Calculated properties

HISS gives the K$_{4}$InBr$_{5}$ (001) surface (I4/m, tetragonal) (13.1-Å-thick slab) an E$_{vac}$ − E$_{VBM}$ of 5.74 eV.
HSE predicts that the wolframite InNbO$_{4}$ (010) surface (17.4-Å-thick slab) has an E$_{vac}$ − E$_{VBM}$ of 7.96 eV.
rev-vdW-DF2 predicts that a 2D sheet of Sb$_{4}$SeTe$_{5}$ (P2/m, monoclinic) (1-layer-thick film) has an E$_{vac}$ − E$_{VBM}$ of 5.13 eV.
HSE06+D3 predicts that a sheet of GeSSe (P21/c) (2 layers) has an E$_{vac}$ − E$_{VBM}$ of 6.69 eV.
HSE predicts that a sheet of HfTiS4 has an E$_{vac}$ − E$_{VBM}$ of 6.69 eV.
r²SCAN predicts that the TiSiC$_{2}$ (11$\bar{2}$0) surface (R3m, rhombohedral) (6.3-Å-thick slab) (remark: doubtful: the cells may differ in a second way, such as a distortion that only some of them made, so their differences needn't come from the stated change) has an E$_{vac}$ − E$_{VBM}$ of 4.39 eV.
HSE gives the Ag$_{2}$CdGeSe$_{3}$Te (010) surface (Cm, monoclinic) (16.8-Å-thick slab) an E$_{vac}$ − E$_{VBM}$ of 6.09 eV.
r²SCAN gives the BaZrF$_{6}$ (110) surface (Cmme, orthorhombic) (9.5-Å-thick slab) an E$_{vac}$ − E$_{VBM}$ of 8.81 eV.